{"compound": "scheelite HfGeO4", "method": "Meep, on r2SCAN+rVV10 with the gap of HSE06", "flat-lens zone efficiency at λ = 633 nm [%]": 26.5}
{"compound": "wolframite InTaO4", "method": "Meep, on r2SCAN with the gap of HSE06", "flat-lens zone efficiency at λ = 633 nm [%]": 30.6}
{"compound": "BiGaTeO6", "space_group": "P312", "method": "Meep, on r2SCAN with the gap of HSE06", "flat-lens zone efficiency at λ = 633 nm [%]": 34.5}
{"compound": "Ba5Bi2O2", "space_group": "P4/mmm", "system": "gap: HSE06, wavelength: 633, pitch: 285, height: 316", "method": "an index that was given by hand", "remark": "with an index that was given by hand", "flat-lens zone efficiency at λ = 633 nm [%]": 15.9, "optical constant n of the film at a wavelength of 633 nm": 3.00, "film extinction coefficient at 633 nm": 0.50}
{"compound": "SrPbTi2O6", "space_group": "Amm2", "method": "Meep, on r2SCAN with the gap of HSE06", "flat-lens zone efficiency at λ = 633 nm [%]": 50.7}
{"compound": "corundum-type Mg4Nb2O9", "method": "Meep, on r2SCAN with the gap of HSE06", "flat-lens zone efficiency at λ = 633 nm [%]": 25}
{"compound": "Pb5Zr2Ti3O15", "space_group": "Pmm2", "method": "Meep, on r2SCAN with the gap of HSE06", "flat-lens zone efficiency at λ = 633 nm [%]": 50.9}
{"compound": "Li2Ti4O9", "space_group": "P-3c1", "method": "Meep, on r2SCAN with the gap of HSE06", "flat-lens zone efficiency at λ = 633 nm [%]": 42.8}
{"compound": "MgZn3S4", "space_group": "P-43m", "method": "Meep, on r2SCAN with the gap of HSE06", "flat-lens zone efficiency at λ = 633 nm [%]": 42.5}
{"compound": "Sc2GeTe4", "space_group": "C2/m", "method": "Meep, on r2SCAN+rVV10 with the gap of HSE06", "flat-lens zone efficiency at λ = 633 nm [%]": 9.0}
{"compound": "BiInTa2O8", "space_group": "P2/c", "method": "Meep, on r2SCAN+rVV10 with the gap of HSE06", "flat-lens zone efficiency at λ = 633 nm [%]": 41.6}
{"compound": "K2Pb2Ti2O7", "space_group": "P-3", "method": "Meep, on r2SCAN with the gap of HSE06", "flat-lens zone efficiency at λ = 633 nm [%]": 24.3}
{"compound": "Rb2TiO3", "space_group": "Cmce", "method": "Meep, on r2SCAN with the gap of HSE06", "flat-lens zone efficiency at λ = 633 nm [%]": 13.9}
{"compound": "ReAlGe", "space_group": "I4mm", "method": "Meep, on r2SCAN+rVV10 with the gap of HSE06", "flat-lens zone efficiency at λ = 633 nm [%]": 16.9}